| Formula | System | Method | Remark | ¹⁷O quadrupole coupling constant (C_Q) [MHz] |
|---|---|---|---|---|
| a-InGaZnO₄ (low density, 5.24 g/cc) | O atom (bonded to 3 In and 1 Zn; 3.86 Å from the defect) at an O vacancy holding one H (charge +1; as H on metal; the missing O was bonded to 2 In, 1 Ga and 1 Zn; nearest metals Ga at 1.8 Å, Zn at 2.0 Å, In at 2.5 Å, In at 3.1 Å and In at 3.7 Å) | LAK on r²SCAN geometries | such values missed their lab check; a learned potential made the glass | 2.22 |